Computed values

1. ordered MoReS0.5Se3.5 (P3m1): MS2 (remark: doubtful: it includes the strain energy of another functional's geometry) heat of formation -0.39 eV atom⁻¹
2. Ge7C (P3m1): PBE heat of formation 0.35 eV atom⁻¹
3. Zn6STe5 (Cm): LDA (remark: doubtful: it includes the strain energy of another functional's geometry) heat of formation -0.41 eV atom⁻¹
4. PdFePtNi (Pmmm): SevenNet-l3i5 (machine-learned potential) heat of formation -0.14 eV atom⁻¹
5. ordered Sn0.75Si1.25GeC (Pm): PET-OMat-S (machine-learned potential) heat of formation 0.39 eV atom⁻¹
6. tetragonal CsPb2Br5: PBE heat of formation -1.27 eV atom⁻¹
7. HfSi3C4 (P3m1): LAK (remark: doubtful: it includes the strain energy of another functional's geometry) heat of formation -0.19 eV atom⁻¹
8. Sr2HfSnO6 (C2/m): PBE (remark: doubtful: it includes the strain energy of another functional's geometry) heat of formation -2.79 eV atom⁻¹
9. ZrHfSiGe (Pmm2): PBE (remark: doubtful: it includes the strain energy of another functional's geometry) heat of formation -0.49 eV atom⁻¹
10. Ni2SbTe2 (P63/mmc): r²SCAN (remark: doubtful: it includes the strain energy of another functional's geometry) heat of formation -0.28 eV atom⁻¹
11. MgTiInC (P-6m2): PBEsol heat of formation -0.29 eV atom⁻¹
12. HgGe2SnTe5 (P3m1): rev-vdW-DF2 heat of formation -0.08 eV atom⁻¹
13. In7N2P3As2 (Cm): MACE-MPA-0+D3(BJ) (machine-learned potential) heat of formation -0.06 eV atom⁻¹
14. ordered Hf0.5Zr0.5AsBr, 2D form: PET-MAD-S 1.6 (machine-learned potential) heat of formation -1.00 eV atom⁻¹
15. Al2CoNi (P4/mmm): PBEsol heat of formation -0.64 eV atom⁻¹
16. PbSnBr4 (P4/nmm): rVV10 heat of formation -0.99 eV atom⁻¹